DFT results

DFT-HSE06 run on Au3InSb2 (Cmcm) finished: density of states within about 0.4 eV of the Fermi energy = 0.313 states/eV per atom
r2SCAN+rVV10 run on IrCo6Ag5 (Cmmm) finished: density of states within about 0.4 eV of the Fermi energy = 0.634 states/eV per atom, spin polarisation near the Fermi level = -59.23 %, maximum local spin moment = 2.076 Bohr magnetons
MS1 run on Cu2STe (R3m) finished: density of states within about 0.4 eV of the Fermi energy = 0.720 states/eV per atom
rev-vdW-DF2 run on Sc2In4Te3S5 (Pm), +1.5% shear strain between [100] and [010] finished: density of states within about 0.4 eV of the Fermi energy = 0.332 states/eV per atom, total energy per atom referenced to zero strain = 0.367 meV/atom, shear stress = 0.283 GPa